formula  space group  case  functional  remark  result
ZnAgHf  P4/nmm  neutral vacant Hf site (Vac_Hf), 24 atoms per supercell  r2SCAN meta-GGA  -  average nearest-neighbor outward relaxation at the defect site -0.079 Å; maximum host-atom displacement Δr_max 0.285 Å
ZrSOI2  P-1  -  DFT-LDA  doubtful: it includes the strain energy of another functional's geometry  formation energy per atom -1.7 eV atom⁻¹
Al5Ni2  -  (001) surface slab, ~10 Å thick, outermost Al replaced by Ga  HSE06 hybrid DFT  -  average DOS within approximately ±0.2 eV of the Fermi level 0.305 states/eV per atom
cinnabar-type HgTe  -  Hg-site Sc, 1 in 12  HSE06 hybrid DFT  doubtful: it includes the strain energy of another functional's geometry  substitution energy -1.6 eV